Formula  Symmetry  Functional  Remark  Hole effective mass (harmonic mean over directions) [m0]
InGaAl2Sb4  Pm  PBE  doubtful: the gap is so narrow that the bands may be inverted  0.084